Computed values

We ran HSE06 ΔSCF on r2SCAN+rVV10 geometries on a surface Al atom (bonded to 5 O; 1.5 Å below the adsorbate-free surface's top heavy atom) beside reacted SiHMe3 (split into C2H7Si (on Al and O) and CH3 (on Al)) on bare, unpassivated (0001) surface of the α polymorph of Al2O3 (at a coverage of 0.73/nm²) (remark: its lab check passed, but had no case like this; its calibration, in a metal, may not carry over; other products may be lower) and found that its core-level Al 2p3/2 binding energy (from the vacuum level of the adsorbate-free surface, calibrated to one measured line) is 78.87 eV.